First-principles data

compound	space group	theory	formation energy from the elements [eV atom⁻¹]
Ti$_{3}$Ni$_{20}$P$_{6}$	#225	DFT (r2SCAN)	-0.5
V$_{3}$(O$_{2}$)F$_{13}$	#62	r2SCAN+U+rVV10	-2.5